First-principles data

formula, space group, system, method, remark, result
otherwise H-passivated (110) surface of Si, -, "band of the Si-H stretch of SiH bonded to three Si (2 modes per cell) at the reacting site after the step Cl* + H* → HCl(g) (at two bonded surface atoms (Si-Cl and Ge-H)), 1.3 nm² cell", DFT (PBEsol), the product may have lower forms, harmonic vibrational frequency (intensity-weighted average) 2081 1/cm
β-silicon nitride, -, "C atom occupying a Si lattice site neighboring an interstitial H atom (C(Si)–H(i)), charge -1, Cs symmetry, local vibrational mode: the highest of 4 found about its light atoms, mainly a stretch of C-H", HSE06 at r2SCAN's lattice, "the defect has a further local mode, which wasn't calculated", harmonic vibrational wavenumber 3060 1/cm
amorphous SiO2 with 4.1 OH per nm², -, "band of the O-H stretch of hydrogen-bonded OH bonded to Mo and Si (one mode per cell) at the reacting site before the step O-H* + O-MoCl4* → (O)2MoCl3* + HCl (earlier: MoCl5 binds at O-H and loses Cl as HCl), 1.5 nm² cell", r2SCAN+rVV10, "such values missed their lab check in r2SCAN+rVV10; one small patch, and a learned potential made the glass", ω_harm 3277 1/cm; harmonic frequency ω of the deuterated analog (D for H) 2388 1/cm
bixbyite indium sesquioxide, -, "C atom occupying an O lattice site (C(O)), charge +2, C1 symmetry, local vibrational mode: the 3rd highest of 3", r2SCAN meta-GGA, "its lab check passed, but had no case like this", harmonic vibrational wavenumber 841 1/cm; harmonic vibrational wavenumber after ¹²C → ¹³C isotopic substitution of the defect's C 835 1/cm
gaseous MoOS2, -, name: oxodisulfidomolybdenum, ωB97X-D3(BJ), -, "harmonic vibrational wavenumber (mode 1 of 6, in increasing order) 174 1/cm; harmonic vibrational wavenumber (mode 2 of 6, in increasing order) 217 1/cm; harmonic vibrational wavenumber (mode 3 of 6, in increasing order) 287 1/cm; harmonic vibrational wavenumber (mode 4 of 6, in increasing order) 579 1/cm; harmonic vibrational wavenumber (mode 5 of 6, in increasing order) 596 1/cm; harmonic vibrational wavenumber (mode 6 of 6, in increasing order) 1047 1/cm"
zinc-blende Si0.5Ge0.5, "F-43m, No. 216", "vacant Si site neighboring an interstitial H atom (Va(Si)–H(i)), an ordered alloy, charge 0, Cs symmetry, local vibrational mode: the highest of 3, mainly a stretch of Ge-H", r2SCAN meta-GGA, a nearby empty level may soften the modes too much, "harmonic vibrational wavenumber 2049 1/cm; harmonic vibrational frequency (64-site supercell, single k-point) 2001 1/cm; harmonic frequency with the defect's H replaced by D 1458 1/cm"
4H-silicon carbide, -, "interstitial B atom (B(i)), 4H polytype, charge +3, C3v symmetry, local vibrational mode: the highest of 2, in a phonon gap", RPBE at r2SCAN's lattice, "its lab check passed, but had no case like this", harmonic vibrational wavenumber 655 1/cm
ordered Hf0.5Zr0.5O2, "Pc, No. 7", "Ta atom occupying a Hf lattice site neighboring an interstitial H atom (Ta(Hf)–H(i)), polar orthorhombic phase, Hf and Zr in alternate (001) planes, charge -2, C1 symmetry, local vibrational mode: the highest of 3", RPBE at r2SCAN's lattice, -, harmonic vibrational wavenumber 1842 1/cm
IGZO, "P2/m, No. 10", "Li atom occupying a Zn lattice site neighboring an interstitial H atom (Li(Zn)–H(i)), Ga and Zn ordered in rows, charge 0, C1 symmetry, local vibrational mode: the 3rd highest of 3, a bend or wag of H across its bond to O", r2SCAN meta-GGA, -, harmonic vibrational wavenumber 1046 1/cm; harmonic frequency with the defect's H replaced by D 776 1/cm; harmonic vibrational frequency with ¹⁸O substituted for ¹⁶O at an O site 1.00 Å from the defect H atom 1044 1/cm
diamond-cubic Ge, Fd-3m, "B on Ge's site next to interstitial H, at the measured lattice, charge 0, C3v symmetry, local vibrational mode: the highest of 4, mainly a stretch of B-H", HSE06 hybrid DFT, "rough, as the stretch pulls hard on its neighbours", "harmonic vibrational frequency (64-site supercell, single k-point) 1964 1/cm"
OH-terminated α-Al2O3(0001) with 15.3 bridging OH nm⁻², -, "band of the Mo-F stretch of F bonded to Mo (mixed with the bend of OH bonded to two Al; the lower in wavenumber of 2 such; one mode per cell) at the reacting site after the step O-H* + MoF6 → O-MoF5* + HF, 1.4 nm² cell", r2SCAN+rVV10, "such values missed their lab check in r2SCAN+rVV10; the product may have lower forms; less sure, as it couples to atoms that were held", ω_harm 575 1/cm
otherwise H-covered Si0.25Ge0.75(001)-2×1, -, "band of the antisymmetric deformation of SiH3 bonded to Si (4 modes per cell) at the reacting site after the step Si2H6(g) → SiH3* + SiH3* (at the two atoms of one dimer (bare Si and bare Si)), 2.5 nm² cell", r2SCAN+rVV10, the product may have lower forms, harmonic vibrational frequency (intensity-weighted average) 935 1/cm; harmonic frequency ω of the deuterated analog (D for H) 670 1/cm